Simulation summary

Q: What does HLE17 give for cubic IrAg₇ (space group Fm-3m) (at 9 GPa)?
A: The calculated bandgap is 0.00 eV.

Q: What does HISS give for rhombohedral Ti₆CSb (space group R-3)?
A: The calculated bandgap is 0.00 eV.